Calculated properties

B2GP-PLYP-D3(BJ)//ωB97X-D3(BJ) run on gas-phase dissociative electron attachment e⁻ + ZnMeI → ZnI⁻ + CH3 (remark: not checked against measurements) finished: thermochemical threshold energy at 0 K = 0.71 eV
LDA on PBEsol geometries run on NiAl (Pm-3m), randomly placed Ni vacancies, 11.8 per 100 lattice sites, or 24% of the Ni sites finished: density of states at the Fermi level = 0.37 states/(eV atom)
r2SCAN+rVV10 run on atomic Cl adsorbed on bare Al(111), coverage 0.91 per nm² finished: work function change on adsorption = 0.46 eV, magnitude of the adsorbate's Hirshfeld spin moment = 0.00 μB
r2SCAN+rVV10 run on free-standing (0001)-cut membrane of corundum-structured Al2O3 (R-3c) comprising 8 cationic layers, indexed on a 4.8 × 4.8 × 13.0 Å cell, with 2 H2O taken up on each face per 20 Å² cell (remark: not checked against measurements) finished: mean bond length in cation layer 1 (counted from the surface, mean of both faces) = 1.821 Å, mean bond length in cation layer 2 (counted from the surface, mean of both faces) = 1.900 Å, mean bond length in cation layer 3 (counted from the surface, mean of both faces) = 1.900 Å, mean bond length in cation layer 4 (counted from the surface, mean of both faces) = 1.898 Å
DFT-r2SCAN run on a-InGaZnO (In:Ga:Zn = 4:2:3), O atom (bonded to 2 In and 1 Ga; 3.03 Å from the defect) at an O vacancy (charge +2; the missing O was bonded to 1 In, 1 Ga and 1 Zn; nearest metals Zn at 2.2 Å, In at 2.2 Å, Ga at 2.3 Å, Zn at 3.3 Å and In at 3.4 Å) (remark: not checked against measurements; a learned potential made the glass; without the cell's charged background, about 0.2 eV higher per unit of positive charge; with the core hole its sign may differ) finished: initial-state O 1s binding-energy shift (relative to its element's mean in the defect-free film) = -0.24 eV, initial-state O 1s binding-energy shift (relative to the same atom without the defect) = -0.36 eV
harmonic transition-state theory on rev-vdW-DF2 run on reaction Ru(cymene)(tmm)* → Ru(cyclo[C(C(CH3)2)CHCHC(CH3)CHCH])(tmm)* + H* on Ru(0001) precovered with 5.0 H per nm², 1.59 nm² cell, cymene: p-cymene, tmm: trimethylenemethane (remark: this method missed its lab check on clean surfaces' barriers; the search may have missed a lower arrangement of the layer; may be too fast, as any rise to the separated fragments isn't counted) finished: log10 of the forward rate constant in s⁻¹ (200 °C) = 12.2, log10 of the forward rate constant in s⁻¹ (300 °C) = 12.3, log10 of the forward rate constant in s⁻¹ (400 °C) = 12.4
scalar-relativistic r2SCAN run on single gas-phase pair of neutral Fe and Hf atoms, lowest electronic state found, positive if the Hf end is positive finished: dipole moment (0.3 Å apart) = -0.81 D, dipole moment (0.35 Å apart) = 0.80 D, dipole moment (0.4 Å apart) = -0.15 D, dipole moment (0.45 Å apart) = -1.45 D, dipole moment (0.5 Å apart) = -0.78 D, dipole moment (0.6 Å apart) = 0.34 D
detailed balance with unit sticking on optB88-vdW//rev-vdW-DF2 run on adsorbed Al(CH3)3 on Ni(111) (remark: the same calculation in rev-vdW-DF2 missed its lab check on binding energies; some starts fell apart, so it may be short-lived) finished: log10 of the desorption rate constant in s⁻¹ (200 °C) = 2.8, log10 of the desorption rate constant in s⁻¹ (300 °C) = 5.4, log10 of the desorption rate constant in s⁻¹ (400 °C) = 7.1
CCSD(T)//ωB97X-D3(BJ) run on SiH⁻ formation by electron attachment to gas-phase SiHF with loss of a neutral fluorine atom (remark: not checked against measurements) finished: thermochemical threshold energy at 0 K = 4.91 eV
HISS run on O_i near the a-HfO2/a-InGaZn4O7 interface, 7.1 Å into the amorphous InGaZn4O7 from interface 1, bonded to 1 In + 1 O + 1 Zn at charge 0, bonded to 1 Ga + 1 In + 1 Zn at charge -2 (remark: one site in one model; shallow levels aren't counted; the defect moves or rebonds away from this site) finished: stable charge with the Fermi level at the VBM of amorphous InGaZn4O7 = 0.00 e, stable charge with the Fermi level at the CBM of amorphous InGaZn4O7 = -2 e
transition-state theory on r2SCAN+rVV10 run on methylated a-SiO2 (SiOCH model) with 2.8 Si-CH3 and 1.4 OH per nm², reaction [C2H3O2]* + Hf(NMe2)4 → NMe2* + [C2H3O2]Hf(NMe2)3 (Hf(NMe2)4 = tetrakis(dimethylamido)hafnium) at a full inhibitor layer of acetic acid (bound by AcOH + OH* → C2H3O2* + H2O; 0.7 per nm²), 1.45 nm² cell, gas at 10 Pa (remark: not checked against measurements; a higher saddle may lie on the way; an unconfirmed saddle; one patch of a glass that a learned potential made; the slab may have a lower form; with estimated vibrations) finished: log10 of the prefactor of the reaction from the adsorbed state in s⁻¹ (250 °C) = 9.9, log10 of the rate constant of the reaction from the adsorbed state in s⁻¹ (250 °C) = -0.3
DLPNO-CCSD(T)/CBS//B3LYP-D4 plus ωB97M-V/SMD solvation run on Si–Si oxidation in SiH(SiH3)2–SiH3 (Si cluster model) by CH3COOOH(aq), 3 further explicit waters, etchant at 1 mol/L, one-step oxidation (remark: this method missed its lab check; the change with temperature is unreliable) finished: log10 of the Eyring rate per bond in s⁻¹ (80 °C, 1 mol/L of etchant) = -5.0
DFT-PBEsol run on C15 LaNi2 (Fd-3m), r2SCAN structure finished: mean Fermi velocity = 4.10 ×10⁵ m/s
rev-vdW-DF2 run on NH3* + F* → NH2* + HF* on Al-terminated θ-CuAl2(001) finished: N-H distance in the transition state (breaking bond) = 1.64 Å, H-F distance in the transition state (forming bond) = 0.99 Å, magnitude of the transition state's imaginary frequency (rigid slab) = 165 cm-1, net Bader charge on the adsorbate in the transition state = -0.97 e, zero-point correction to the forward barrier = -0.08 eV
r2SCAN + a Boltzmann size-effect model run on tetragonal Cu2As (P4/nmm), (110) top surface, current in that plane and perpendicular to [1-10], single crystal with fully diffuse surfaces (remark: not checked against measurements; its bulk resistivity comes from a calculation that missed its lab check) finished: square-wire resistivity at 295 K (5 nm wide) = 49.5 μΩ cm, square-wire resistivity at 295 K (10 nm wide) = 32.7 μΩ cm, square-wire resistivity at 295 K (20 nm wide) = 24.5 μΩ cm
DFT (LDA) run on rutile TiO2 with 1 Ti replaced by Be and 1 by W in a supercell of 8 formula units, lowest arrangement found, stress-free, space group P1, the ideal rutile cell's axes a ≤ b, single domain at 0 K and fixed strain (remark: the same calculation in r2SCAN+rVV10 missed its lab check; the rutile cell is partly reconstructed; the cell is polar, so this may be a frozen ferroelectric's response; undoped rutile TiO2 comes out much too soft) finished: lowest principal static permittivity = 42.9, middle principal static permittivity = 55.0, highest principal static permittivity = 79.9
DFT-HSE06 run on wurtzite aluminum nitride, pair made of a vacant Al site and Y at the Al position (VAl–YAl), in its lowest form at each charge (remark: not checked against measurements) finished: relaxation volume (charge -1, Fermi level at the valence band top) = 14.6 Å³, relaxation volume (charge -1, Fermi level at the conduction band bottom) = 7.6 Å³, slope of the formation energy with tensile biaxial strain in the (001) plane (charge -1, Fermi level at the valence band top) = -574 meV/%, slope of the formation energy with tensile strain under uniaxial stress along [100] (charge -1, Fermi level at the valence band top, minimum over orientations) = -213 meV/%, slope of the formation energy with tensile strain under uniaxial stress along [100] (charge -1, Fermi level at the valence band top, maximum over orientations) = -185 meV/%
r2SCAN ΔSCF on r2SCAN+rVV10 geometries run on CoSi2(111) without adsorbates, its outer trilayer consisting of one Co plane between two Si planes, surface Co atom (bonded to 7 Si, and to Mo of the adsorbate; 0.6 Å below the adsorbate-free surface's top heavy atom) beside reacted Mo(CO)6 (split into C5MoO5 (on Co and Si) and CO (on Co)), coverage 0.91 per nm² (remark: its lab check passed, but had no case like this; other products may be lower) finished: core-level Co 2p3/2 binding-energy shift (relative to the substrate's own line) = -0.18 eV, initial-state part of the Co 2p3/2 shift (relative to the substrate's own line) = -0.09 eV, final-state (screening) part of the Co 2p3/2 shift (relative to the substrate's own line) = -0.09 eV
HSE06 ΔSCF on r2SCAN+rVV10 geometries run on zinc-blende ZnS(110), with one H2S for each top Zn, a third of them split into SH and H, surface Zn atom (bonded to 4 S; 3.9 Å below the surface's top heavy atom; one of 3 alike) (remark: its lab check passed, but had no case like this; the surface is metastable, as it has a lower form; its calibration, in a metal, may not carry over) finished: core-level Zn 2p3/2 binding energy (from the vacuum level, calibrated to one measured line) = 1026.55 eV
rev-vdW-DF2 run on freestanding 1T-PtS2 monolayer with one Pt vacancy (remark: such values missed their lab check) finished: transition level above valence band (+2/+1) = -0.92 eV, transition level below conduction band (+2/+1) = 2.69 eV, transition level relative to the vacuum level (+2/+1) = -7.49 eV, transition level above valence band (+1/0) = 0.25 eV, transition level below conduction band (+1/0) = 1.51 eV, transition level relative to the vacuum level (+1/0) = -6.31 eV
CCSD(T)//ωB97X-D3(BJ) run on gas-phase dissociation AlHMeCl → AlHMe + Cl (remark: not checked against measurements) finished: bond dissociation energy at 0 K = 5.21 eV
BEEF-vdW on rev-vdW-DF2 geometries run on dimerized Si(100)-(2×1) with each dimer atom's dangling bond saturated by one H, ordered monolayer of the alkyne C20H38 (Si-H* + R-C≡CH → Si-CH=CHR*, R = octadecyl), 3.38 molecules per nm², 2 per cell (remark: this kind of calculation missed its lab check; such changes were mostly too negative) finished: change in work function on coating (the step in the vacuum level, with no band bending) = -0.87 eV
r2SCAN+rVV10 run on BSG dielectric containing four boron atoms per 15 silicon atoms (represented by Si30B8O72), reaction B-O + NH3 → B-NH2 + H-O of one molecule with one B-O bond, at one 1.37 Å bond picked for a low transition state, with the attacked B bonded to 3 O, and the leaving O to 1 B and 1 Si at an angle of 124° to the bond, at the transition state (remark: the glass is a bond-switching model) finished: Bader charge of the attacked B = 2.40 e, Bader charge of the leaving O = -1.50 e, Bader charge of the molecule's N = -1.52 e, Bader charge of the transferred H = 0.58 e
r2SCAN+rVV10 run on bare Cu(111), reaction hexyne → C6H9* + H* (by C-H scission; hexyne = 3-hexyne), 0.88 nm² cell finished: C-H distance at the transition state (a bond that the reaction breaks) = 1.68 Å, lower bound on the transition state's imaginary frequency = 1075 cm-1, zero-point correction to the transition-state energy (relative to the separated reactants) = -0.21 eV